Simulation summary

| Crystal | Space group | System | Functional | Result |
|---|---|---|---|---|
| ordered In0.5Ga0.5Se(110) surface | No. 123 | slab thickness = 8.5 Å | DFT (PBEsol) | mean distance to the nearest neighbour 2.786 Å; distance between the film's outermost nuclei 5.901 Å; shortest distance between two atoms 2.713 Å |
| WMoS2Se2 | No. 6 | 2D sheet, 1-layer slab | PBE+D3(BJ) | mean distance to the nearest neighbour 2.447 Å; height between the outermost atoms 3.253 Å; lattice constant a 3.220 Å; lattice constant b 5.578 Å |
| Nb5Se2S2(001) surface | No. 12 | slab thickness = 13.8 Å | DFT (PBEsol) | mean distance to the nearest neighbour 2.528 Å; distance between the film's outermost nuclei 11.82 Å; shortest distance between two atoms 2.434 Å |
| cobalt nickel silicide CoNiSi2 | No. 25 | (110) surface, slab thickness = 4.3 Å | DFT (PBEsol) | mean distance to the nearest neighbour 2.288 Å; distance between the film's outermost nuclei 2.331 Å; shortest distance between two atoms 2.245 Å |
| zirconium tungsten ruthenium silicide Zr3WRu2Si3 | No. 38 | (010) surface, slab thickness = 17.8 Å | DFT (PBE) | mean distance to the nearest neighbour 2.579 Å; distance between the film's outermost nuclei 16.43 Å; shortest distance between two atoms 2.406 Å |
| CsCl-type cobalt aluminide(110) surface | - | slab thickness = 16.2 Å | DFT (PBE) | mean distance to the nearest neighbour 2.442 Å; distance between the film's outermost nuclei 14.32 Å; shortest distance between two atoms 2.396 Å |
| TiW4 intermetallic | No. 12 | (100) surface, slab thickness = 19.4 Å | DFT (PBE) | mean distance to the nearest neighbour 2.671 Å; distance between the film's outermost nuclei 17.74 Å; shortest distance between two atoms 2.541 Å |
| Ca3BN3(110) surface | No. 123 | slab thickness = 10.0 Å | DFT (PBEsol) | mean distance to the nearest neighbour 1.882 Å; distance between the film's outermost nuclei 7.508 Å; shortest distance between two atoms 1.354 Å |